Calculated properties

1. a-In-Ga-O (cation ratio In:Ga = 1:5), In atom (bonded to 6 O; to 5 O without the defect; 3.92 Å from the defect) at interstitial H (charge -1; as H on metal; nearest metals Ga at 1.7 Å, Ga at 1.8 Å, Ga at 2.3 Å, Ga at 2.8 Å and In at 3.3 Å): LAK on r2SCAN geometries (remark: such values missed their lab check, which had only other elements; a learned potential made the glass; usually not the lowest form at this charge) quadrupole coupling C_Q of ¹¹⁵In 302 MHz
2. SbH2⁻ + H dissociation channel of electron attachment to an isolated SbH3 molecule: CCSD(T)//ωB97X-D3(BJ) (remark: not checked against measurements) thermochemical threshold energy at 0 K 1.44 eV
3. planar-constrained layered hexagonal phase of AlN with 2.08% of the cations replaced by Mg and 2.08% of the anions by O, stress-free, one quasi-random Al47MgN47O cell: r2SCAN+rVV10 volume per cation site 19.43 Å³, c/a ratio 1.257
4. the reaction MoOCl4* → MoCl4* + O* on Mo(110): harmonic transition-state theory on rev-vdW-DF2 (remark: this method missed its lab check on barriers; the saddle has no imaginary mode on a rigid slab; it probably has a faster way to split; further bonds break past the saddle) log10 of the forward rate constant in s⁻¹ (200 °C) 10.7, log10 of the forward rate constant in s⁻¹ (300 °C) 11.0, log10 of the forward rate constant in s⁻¹ (400 °C) 11.2, log10 of the backward rate constant in s⁻¹ (300 °C, per site at unit coverages) 1.0, log10 of the reaction probability per collision from the gas (300 °C) 0.0